Simulation summary

Within DFT (PBEsol), t-ZrO2 (P = 20 GPa) is found to have a Voigt–Reuss–Hill shear modulus of 117.9 GPa, an E_VRH of 311.3 GPa, a second-order elastic constant C11 of 483.4 GPa, a second-order elastic constant C12 of 308.6 GPa and a second-order elastic constant C13 of 134.7 GPa. In the lab, ZrO2 (baddeleyite, P21/c) at ambient pressure shows a shear modulus of 97 GPa. In the lab, ZrO2 (tetragonal, P42/nmc) at ambient pressure shows a Young's modulus of 210 GPa (ceramic, Y2O3-stabilised (Y-TZP)).
Sn2CuAu2Ni [Immm] was studied in OFR2, where its electronic DOS in a window of about ±0.2 eV centered on the Fermi energy equals 0.441 states/eV per atom.